DFT results

formula & case & theory & remark & oxygen-17 quadrupolar coupling C_Q [MHz] \\
\hline
InGaZnO$_{4}$ in a low-density amorphous state at 4.75 g/cm³ & O atom (bonded to 3 In and 1 Zn; 3.46 Å from the defect) at an O vacancy (charge 0; the missing O was bonded to 1 In, 1 Ga and 1 Zn; nearest metals In at 1.7 Å, Ga at 1.7 Å, Zn at 2.4 Å, Ga at 3.0 Å and Zn at 3.7 Å) & LAK on r2SCAN geometries & such values missed their lab check; a learned potential made the glass; the sign means little, as η is near 1 & -2.37 \\